Simulation summary

| Formula | Space group | System | Functional | Remark | Result |
|---|---|---|---|---|---|
| cubic HfZrMn₄ | F4̄3m, cubic | -1% uniaxial deformation along [110] | DFT-PBEsol | without LO-TO splitting | highest zone-center phonon frequency 333 cm-1 |
| tetragonal NaAg₄Cl₅ | I4/mmm, tetragonal | +1.5% uniaxial deformation along [001], cell otherwise fixed | DFT (r2SCAN) | - | energy relative to the unstrained cell 0.950 meV/atom; uniaxial stress, positive in tension 0.921 GPa |